First-principles data

Task: estimate the AM05 result for tetragonal PbTiO3 in P4mm (-1.2% uniaxial strain along [100]).
Answer: energy relative to the unstrained cell 0.940 meV/atom and uniaxial stress, positive in tension -1.674 GPa

Task: estimate the DFT (PBEsol) result for the scandium gallium nitride Sc2GaN3 in I4/mmm (biaxially strained by -1% in the (001) plane).
Answer: energy relative to the unstrained cell 2.909 meV/atom and mean in-plane stress, positive in tension -4.190 GPa

Task: estimate the CHGNet 0.3.0 (machine-learned potential) result for the indium aluminum nitride In2AlN3 in P-3m1 (biaxially strained by -1.6% in the (0001) plane).
Answer: energy relative to the unstrained cell 5.046 meV/atom and mean in-plane stress, positive in tension -4.515 GPa

Q: What does WC give for Tl3TeBr in C2/m (biaxially strained by +1.5% in the (100) plane)?
A: The energy relative to the unstrained cell is 0.831 meV/atom and the mean in-plane stress, positive in tension is 0.238 GPa.